Simulation summary

* gaseous Ru(CO)4(CNMe), name: tetracarbonyl(methyl isocyanide)ruthenium: binary-encounter-Bethe (BEB) theory on G0W0 levels//ωB97X-D3(BJ) (remark: not checked against measurements) electron-impact total ionization cross section (TICS) at 8 eV 0.0975 Å², electron-impact total ionization cross section (TICS) at 10 eV 0.902 Å², electron-impact total ionization cross section (TICS) at 12 eV 1.95 Å², electron-impact total ionization cross section (TICS) at 15 eV 3.57 Å², electron-impact total ionization cross section (TICS) at 20 eV 8.31 Å², electron-impact total ionization cross section (TICS) at 30 eV 16.0 Å²
* gaseous W(CO)3(N2), name: tricarbonyl(dinitrogen)tungsten: binary-encounter-Bethe (BEB) theory on G0W0 levels//ωB97X-D3(BJ) (remark: not checked against measurements) electron-impact total ionization cross section (TICS) at 8 eV 0.0707 Å², electron-impact total ionization cross section (TICS) at 10 eV 1.21 Å², electron-impact total ionization cross section (TICS) at 12 eV 2.29 Å², electron-impact total ionization cross section (TICS) at 15 eV 3.72 Å², electron-impact total ionization cross section (TICS) at 20 eV 7.37 Å², electron-impact total ionization cross section (TICS) at 30 eV 12.9 Å²
* gaseous Co(iPr-amd)2, name: bis(N,N'-diisopropylacetamidinato)cobalt: binary-encounter-Bethe (BEB) theory on G0W0 levels//ωB97X-D3(BJ) (remark: not checked against measurements) electron-impact total ionization cross section (TICS) at 8 eV 0.287 Å², electron-impact total ionization cross section (TICS) at 10 eV 1.43 Å², electron-impact total ionization cross section (TICS) at 12 eV 3.18 Å², electron-impact total ionization cross section (TICS) at 15 eV 9.00 Å², electron-impact total ionization cross section (TICS) at 20 eV 21.9 Å², electron-impact total ionization cross section (TICS) at 30 eV 40.5 Å²
* gaseous Hf(NMe2)(OH)2, name: (dimethylamido)dihydroxohafnium: binary-encounter-Bethe (BEB) theory on G0W0 levels//ωB97X-D3(BJ) (remark: not checked against measurements) electron-impact total ionization cross section (TICS) at 8 eV 0.530 Å², electron-impact total ionization cross section (TICS) at 10 eV 1.29 Å², electron-impact total ionization cross section (TICS) at 12 eV 2.12 Å², electron-impact total ionization cross section (TICS) at 15 eV 4.18 Å², electron-impact total ionization cross section (TICS) at 20 eV 8.02 Å², electron-impact total ionization cross section (TICS) at 30 eV 13.2 Å²
* gaseous Fe(allyl), name: (allyl)iron: binary-encounter-Bethe (BEB) theory on G0W0 levels//ωB97X-D3(BJ) (remark: not checked against measurements; a ground state's spin is unsure) electron-impact total ionization cross section (TICS) at 8 eV 0.314 Å², electron-impact total ionization cross section (TICS) at 10 eV 1.12 Å², electron-impact total ionization cross section (TICS) at 12 eV 1.87 Å², electron-impact total ionization cross section (TICS) at 15 eV 3.25 Å², electron-impact total ionization cross section (TICS) at 20 eV 5.68 Å², electron-impact total ionization cross section (TICS) at 30 eV 9.06 Å²
* gaseous Hf(NEt2)3, name: tris(diethylamido)hafnium: binary-encounter-Bethe (BEB) theory on G0W0 levels//ωB97X-D3(BJ) (remark: not checked against measurements) electron-impact total ionization cross section (TICS) at 8 eV 1.03 Å², electron-impact total ionization cross section (TICS) at 10 eV 2.70 Å², electron-impact total ionization cross section (TICS) at 12 eV 4.62 Å², electron-impact total ionization cross section (TICS) at 15 eV 9.83 Å², electron-impact total ionization cross section (TICS) at 20 eV 20.8 Å², electron-impact total ionization cross section (TICS) at 30 eV 36.2 Å²
* gaseous Rh(CO)(PH3), name: carbonyl(phosphine)rhodium: binary-encounter-Bethe (BEB) theory on G0W0 levels//ωB97X-D3(BJ) (remark: not checked against measurements) electron-impact total ionization cross section (TICS) at 8 eV 0.155 Å², electron-impact total ionization cross section (TICS) at 10 eV 1.09 Å², electron-impact total ionization cross section (TICS) at 12 eV 2.27 Å², electron-impact total ionization cross section (TICS) at 15 eV 4.09 Å², electron-impact total ionization cross section (TICS) at 20 eV 7.42 Å², electron-impact total ionization cross section (TICS) at 30 eV 11.8 Å²
* gaseous Fe(C2Me2)(CO)4, name: (2-butyne)tetracarbonyliron: binary-encounter-Bethe (BEB) theory on Hartree-Fock orbitals with an ωB97M-V threshold (remark: not checked against measurements; its ionization threshold is unsure) electron-impact total ionization cross section (TICS) at 8 eV 0.0406 Å², electron-impact total ionization cross section (TICS) at 10 eV 0.377 Å², electron-impact total ionization cross section (TICS) at 12 eV 1.02 Å², electron-impact total ionization cross section (TICS) at 15 eV 2.10 Å², electron-impact total ionization cross section (TICS) at 20 eV 5.38 Å², electron-impact total ionization cross section (TICS) at 30 eV 12.3 Å²
* gaseous OsMe2, name: dimethylosmium: binary-encounter-Bethe (BEB) theory on G0W0 levels//ωB97X-D3(BJ) (remark: not checked against measurements) electron-impact total ionization cross section (TICS) at 8 eV 0.181 Å², electron-impact total ionization cross section (TICS) at 10 eV 1.12 Å², electron-impact total ionization cross section (TICS) at 12 eV 2.27 Å², electron-impact total ionization cross section (TICS) at 15 eV 4.24 Å², electron-impact total ionization cross section (TICS) at 20 eV 7.60 Å², electron-impact total ionization cross section (TICS) at 30 eV 11.7 Å²
* gaseous Ni(CO)2(NCMe), name: (acetonitrile)dicarbonylnickel: binary-encounter-Bethe (BEB) theory on Hartree-Fock orbitals with an ωB97M-V threshold (remark: not checked against measurements; its ionization threshold is unsure) electron-impact total ionization cross section (TICS) at 8 eV 0.00588 Å², electron-impact total ionization cross section (TICS) at 10 eV 0.290 Å², electron-impact total ionization cross section (TICS) at 12 eV 0.621 Å², electron-impact total ionization cross section (TICS) at 15 eV 1.32 Å², electron-impact total ionization cross section (TICS) at 20 eV 3.22 Å², electron-impact total ionization cross section (TICS) at 30 eV 7.32 Å²
* gaseous VF, name: vanadium monofluoride: binary-encounter-Bethe (BEB) theory on G0W0 levels//ωB97X-D3(BJ) (remark: not checked against measurements) electron-impact total ionization cross section (TICS) at 8 eV 0.0905 Å², electron-impact total ionization cross section (TICS) at 10 eV 0.517 Å², electron-impact total ionization cross section (TICS) at 12 eV 0.980 Å², electron-impact total ionization cross section (TICS) at 15 eV 1.68 Å², electron-impact total ionization cross section (TICS) at 20 eV 2.84 Å², electron-impact total ionization cross section (TICS) at 30 eV 4.27 Å²
* gaseous In(tBu)3, name: tris(tert-butyl)indium: binary-encounter-Bethe (BEB) theory on G0W0 levels//ωB97X-D3(BJ) (remark: not checked against measurements) electron-impact total ionization cross section (TICS) at 8 eV 0.0731 Å², electron-impact total ionization cross section (TICS) at 10 eV 0.973 Å², electron-impact total ionization cross section (TICS) at 12 eV 2.15 Å², electron-impact total ionization cross section (TICS) at 15 eV 6.29 Å², electron-impact total ionization cross section (TICS) at 20 eV 15.7 Å², electron-impact total ionization cross section (TICS) at 30 eV 29.0 Å²
* gaseous Hf(MeCp), name: (methylcyclopentadienyl)hafnium: binary-encounter-Bethe (BEB) theory on Hartree-Fock orbitals with an ωB97M-V threshold (remark: not checked against measurements; its ionization threshold is unsure) electron-impact total ionization cross section (TICS) at 8 eV 1.81 Å², electron-impact total ionization cross section (TICS) at 10 eV 3.55 Å², electron-impact total ionization cross section (TICS) at 12 eV 5.39 Å²